Simulation summary

Crystal  Space group  Functional  Remark  Result
tetragonal AgAu2O4  I41/a  r²SCAN shifted to the HSE06 gap  -  calculated onset–gap separation (E_onset − E_gap) 0.34 eV; direct absorption edge (α = 10 μm⁻¹) 2.00 eV; coefficient of direct absorption for 589 nm light 35 per μm; theoretical maximum power conversion efficiency of a 0.5 μm thick solar cell from direct absorption 23.0 %
tetragonal ordered Hf0.5Zr1.5Pt  P4mm  r²SCAN  metallic, and in good metals electrons carry most of the heat  bulk/shear modulus ratio 2.46; longitudinal sound velocity 4.42 km s⁻¹; transverse speed of sound 2.27 km s⁻¹; average speed of sound 2.54 km s⁻¹; Debye temperature 280 K; minimum lattice thermal conductivity 0.68 W/mK
rhombohedral Sc2MgAu4Sn  R-3m  r²SCAN  -  V/N 19.0 Å^3/atom
monoclinic Cu3(PO4)2·H2O  C2/c  r²SCAN  -  shear elastic modulus 44.8 GPa; elastic modulus 118 GPa; Poisson coefficient 0.31; ρ_calc 4.07 g/cm³; modulus of hydrostatic compression 95.3 GPa; Ranganathan–Ostoja-Starzewski anisotropy index 1.1
monoclinic Pd4BiAs  P21/m  r²SCAN  -  V/N 17.4 Å^3/atom
orthorhombic La4Co3Cu  Pmm2  r²SCAN  -  dNN(Co–Co) 2.34 Å; nearest-neighbour bond length d(Co–Cu) 2.38 Å; nearest-neighbour bond length d(La–Co) 2.41 Å
MnP4O12  P21  r²SCAN+U  -  bulk modulus K 33 GPa
monoclinic TmCrCl6  C2  r²SCAN+U+rVV10  -  magnetic moment at the chromium sites with 4f moments omitted 2.74 μ_B
Fe3Rh  Immm  r²SCAN  -  free-carrier plasma frequency 5.76 eV; rms band velocity at the Fermi level 6.53 ×10⁵ m/s; figure of merit ρ0λ 11.7 ×10⁻¹⁶ Ω m²; smallest principal plasma frequency 5.50 eV; largest principal plasma frequency 5.90 eV; best-axis ρλ 11.1 ×10⁻¹⁶ Ω m²
monoclinic Sc6AsP3S2  C2/m  r²SCAN  -  avg. Bader charge (Sc) 1.69 e; avg. Bader charge (As) -1.70 e; avg. Bader charge (P) -1.83 e; avg. Bader charge (S) -1.49 e
monoclinic K4Ba2GeSb4  Cc  r²SCAN+rVV10  -  E_form -0.77 eV/atom
orthorhombic Sc3Fe2Ga6  Pnma  r²SCAN  -  E_form -0.49 eV/atom